{"compound": "VPd3", "space_group": "Pm-3m", "system": "+0.8% biaxial strain in the (111) plane", "method": "HSE06", "remark": "not the ground state", "calculated bandgap energy [eV]": 0.00}
{"compound": "MnInCd", "space_group": "Pmmm", "method": "PBEsol", "volume per atom [Å3/atom]": 20.8}